PBEsol ΔSCF on r2SCAN+rVV10 geometries predicts that a C atom (in a molecule with no bond to the surface; bonded to H, 2 C and Hf; one of 8 alike) of intact adsorbed Hf(MeCp)2Me(OMe) on α-cristobalite SiO₂ (101) with a trimethylsiloxy grafting density of 2.4 nm⁻² and a surface OH density of 2.4 nm⁻² (coverage 0.61 per nm²) (remark: not checked against measurements; one of several forms of this termination) has a core-level C 1s binding-energy shift (relative to C bonded to H, 2 C and Hf in gaseous Hf(MeCp)2Me(OMe), a mean over 8 such atoms) of -0.85 eV.
PBEsol ΔSCF on r2SCAN+rVV10 geometries predicts that a C atom (bonded to 2 H, C and Ga, and to Zr of the surface) of intact adsorbed GaEt3 on ZrO₂(1̄11) (monoclinic, clean surface) (coverage 0.75 per nm²) (remark: not checked against measurements) has a core-level C 1s binding-energy shift (relative to C bonded to 2 H, C and Ga in gaseous GaEt3) of -0.91 eV.